{"formula": "Al-for-Ti substitution in a monoclinic HfO2(001) stack with TiN(111) electrodes on both sides", "case": "first atomic layer on the electrode side of interface 1, site bound to 1 Hf, 3 N and 1 O, 6.3×10¹³ defects/cm²", "xc": "DFT-PBEsol", "remark": "one site in one model; not checked against measurements", "E^f with the electron chemical potential at the electrode Fermi level, referred to elemental fcc Al and hcp Ti [eV]": 1.43}